When Hg4Zr8N7(0001) (P-3m1, no. 164) is calculated with r²SCAN, the work function is 4.40 eV.
We ran r²SCAN+D3 on Nb6C3P2SI (R3m, no. 160) and found that its net magnetic moment μ is 0.00 μB/atom.
When SnTe3(11-26) (R-3m, no. 166) is calculated with r²SCAN, the specific surface energy is 0.08 J m-2.
When RbTaMoSe4 (Pmm2) is calculated with r²SCAN+rVV10, the formation energy is -1.04 eV per atom.
We ran r²SCAN on KTi2As2O (P4/mmm, no. 123) and found that its cell volume per atom is 20.2 Å³/atom.
We ran r²SCAN on Mn2FeOs2Ir (C2/m, no. 12) and found that its ρ_calc is 15.47 g/cc, its decomposition energy (negative if stable) is 83 meV per atom, its energy of cohesion is 5.87 eV per atom and its density of states at the Fermi level is 0.53 per eV per atom.
When La3Co4Si4Cl (I-4m2, no. 119) is calculated with r²SCAN, the shear modulus μ is 44 GPa and the tensile modulus is 113 GPa.
When Cs3Y2I9 (C2/c, no. 15) is calculated with HSE, the calculated band gap is 3.67 eV.
When SrGaAlSiO6 (P21/c) is calculated with r²SCAN, the cell volume per atom is 11.3 Å³/atom.
We ran r²SCAN on TaIr3Au2 (P-3m1, no. 164) and found that its B_0 is 248 GPa.
When Sc3Ge6SbTe12 (P-1, no. 2) is calculated with r²SCAN, the B_0 is 31 GPa.
We ran r²SCAN on Cs3Ta2As4O12I (R-3) and found that its B_0 is 23 GPa.